Calculated properties

alpha-cristobalite SiO2(101) with 4.9 surface OCH3 sites/nm², reaction aniline → NHPh* + H* (by N-H scission, opening one of the surface's Si-O bonds), 1.63 nm² cell, gas at 10 Pa
functional: transition-state theory on rev-vdW-DF2//r2SCAN+rVV10
remark: this method missed its lab check on sticking probabilities; the product can fall back, so it assumes a further step that takes 1 s; with estimated vibrations
log10 of the net rate per site in s⁻¹ at 150 °C, for this reaction in the absence of competing ones: -26.7
log10 of the net rate per site in s⁻¹ at 250 °C, for this reaction in the absence of competing ones: -24.5
log10 of the net rate per site in s⁻¹ at 350 °C, for this reaction in the absence of competing ones: -23.0
log10 of the net rate per site in s⁻¹ at 450 °C, for this reaction in the absence of competing ones: -22.0

In-Ga-Zn oxide (amorphous, 1:3:2 metal atomic ratio), H atom (neighbours Zn at 1.64 Å (which has 3 O), Zn at 1.71 Å (2 O); nearest O at 2.62 and 2.63 Å) at an O vacancy holding one H (charge -1; as H on metal; the missing O was bonded to 1 In, 1 Ga and 1 Zn; nearest metals Zn at 1.5 Å, Ga at 1.6 Å, In at 2.4 Å, Ga at 3.1 Å and Zn at 3.3 Å)
functional: HSE06 on r2SCAN geometries
remark: such values missed their lab check, which had only other elements; a learned potential made the glass; the structure isn't a minimum in HSE06; metals trap two of the electrons, and in HSE06 such forms are almost never as stable as charge +1
NQCC C_Q for ²H: 0.091 MHz
asymmetry parameter η of the electric field gradient tensor: 0.07

cubic Si (elemental silicon) (Fd-3m, no. 227), O in an interstitial site at the intrinsic (111) stacking fault, charge 0, relative to its lowest site in the bulk
functional: PBEsol on rescaled r2SCAN geometries (VASP)
remark: not checked against measurements
segregation energy at a site with 2 silicon neighbours, 0.0 Å from the fault centre: -0.006 eV

oxygen vacancy in amorphous InGaZnO4 (cooling rate 270 K/ps), 168-atom sample no. 2, Fermi level at the conduction band minimum, against ½O2
functional: DD-PBE0
remark: a learned potential made the glass; not checked against measurements; corrected for the glass's own relaxation
formation energy at the most stable site in charge state +2: 2.78 eV

monoclinic zirconium oxide (P21/c, no. 14), vanadium atom occupying a zirconium lattice site, charge +1, atom: Zr with 7 O at 2.04 to 2.34 Å, 3.9 Å from the defect
functional: r²SCAN
net Bader charge on Zr in the ground state: 2.66 e
defect-induced change in the Bader charge on zirconium: 0.00 e

2H-molybdenum(IV) sulfide (P63/mmc, no. 194), hydrogen interstitial defect, 2H polytype, at the measured lattice, charge 0, Cs symmetry, local vibrational mode: the highest of 3, mainly a stretch of S-H
functional: r²SCAN
vibrational frequency in the harmonic approximation: 2088 1/cm
harmonic LVM frequency ω after D-for-H substitution at the defect: 1495 1/cm
harmonic LVM frequency with S-34 replacing one S-32 atom located 1.40 Å from the defect's H atom: 2086 1/cm

In-Ga-Zn oxide (amorphous, 3:1:1 metal atomic ratio), O atom (bonded to 4 In; 3.11 Å from the defect) at an O vacancy holding one H (charge +1; as H on metal; the missing O was bonded to 1 In and 3 Zn; nearest metals In at 2.0 Å, Zn at 2.1 Å, Zn at 2.2 Å, Zn at 2.7 Å and Zn at 3.2 Å)
functional: r²SCAN
remark: not checked against measurements; a learned potential made the glass; without the cell's charged background, about 0.2 eV higher per unit of positive charge; with the core hole its sign may differ
initial-state O 1s core-level shift (CLS) from the mean O binding energy in the defect-free film: 0.18 eV
ΔE_B(O 1s, initial state) with respect to the same site in the defect-free cell: 0.01 eV

dissociative attachment of a free electron to VCl3(NCO) (gas phase, products VCl2(NCO)⁻ and Cl)
functional: PBE0-D3(BJ)//ωB97X-D3(BJ)
remark: not checked against measurements
0 K thermochemical limit for the reaction: 0.17 eV

wurtzite Al0.67Sc0.33N with Y on 16.7% of the cation sites, (0001) film at -3% biaxial strain, one quasi-random Al24Sc16Y8N48 cell
functional: HSE06 on r2SCAN+rVV10 geometries
remark: this method missed its lab check
computed bandgap (counting any defect levels): 4.11 eV

Ru(0001) with adsorbed Al(CH3)3
functional: rev-vdW-DF2
remark: some starts fell apart, so it may be short-lived
adsorption-induced change in zero-point energy: -0.03 eV
net QTAIM charge on the adsorbate: 0.36 e
adsorbate-induced work function change, one adsorbate per 1.02 nm²: -0.97 eV
largest harmonic frequency of the adsorbed species: 3005 1/cm

wz-Ga0.75Sc0.25N with O impurities on 6.25% of anion lattice sites, compensated by vacancies on 2.08% of cation lattice sites, stress-free, one quasi-random Ga35Sc12N45O3 cell, uniform polarization reversal through the layered hexagonal structure
functional: LDA
remark: the same calculation in r2SCAN+rVV10 missed its lab check; real films switch at far lower fields
intrinsic coercive field from max. dE/dP along the path, forward switching: 22.6 MV/cm
homogeneous-switching coercive field from the path's steepest slope, backward: 22.1 MV/cm

Ni substituting for Al at the coincidence interface of NiAl(110) with Si-terminated 3C-SiC(111), substituting on the most open Al site, one antisite atom per 1.16 nm², matched at 10:14 surface cells, rotated by 10.9°, SiC strained by 1.4% and -0.6%
functional: r²SCAN
remark: not checked against measurements; an idealized interface, with no sites tried inside the SiC
energy change on moving the solute from a substitutional site in bulk NiAl to the segregation site: -0.37 eV